First-principles data

compound & case & functional & remark & (5+/2+) thermodynamic transition level above the valence band edge [eV] \\
\hline
tetragonal rutile stannic oxide & substitutional N impurity at the O site complexed with H in an interstitial position & PBE0 & N_O–H_i(+5) may not be converged; the host may rearrange around N_O–H_i(+5) & 0.88 \\